Calculated properties

* Ba2LaInN [#63]: r2SCAN meta-GGA E_form -0.76 eV/atom
* Ra2LuSbO6 [Fm-3m]: r2SCAN meta-GGA mass density 9.28 g/cc, energy above the lowest-energy combination of other phases -116 meV atom⁻¹, cohesive energy 5.56 eV/atom